## Ba2 Hf3 O9 Pb1 (space group P4/mmm, No. 123)
PBE results
density: 8.803 g cm⁻³
average nearest-neighbour interatomic distance: 2.259 Å
a: 4.180 Å
unit cell dimension c: 12.54 Å
mean distance d$_{avg}$ of the 12 nearest atoms from the Ba site: 2.959 Å

## As1 In2 Sb1 (space group Cm, No. 8)
PBEsol results
density: 7.180 g cm⁻³
average nearest-neighbour interatomic distance: 2.803 Å
a: 6.348 Å
b lattice parameter: 5.682 Å
unit cell dimension c: 6.286 Å
angle between the a and c axes of the conventional cell: 119.6 degrees

## L10 NiFe (space group P4/mmm, No. 123), started as Cmmm
PBEsol results
density: 8.844 g cm⁻³
average nearest-neighbour interatomic distance: 2.467 Å
a: 2.467 Å
unit cell dimension c: 3.534 Å
shortest Ni nearest-neighbor distance: 2.467 Å
observed: a = 2.533, c = 3.582 Å (tetrataenite, X-ray diffraction); NiFe (tetrataenite, P4/mmm): density = 8.28 g/cm³

## MgCdZn3Te5 (space group R3m)
PBE results
density: 5.071 g cm⁻³
average nearest-neighbour interatomic distance: 2.708 Å
a: 4.470 Å
unit cell dimension c: 55.12 Å
mean distance d$_{avg}$ of the 4 nearest atoms from the Te site: 2.745 Å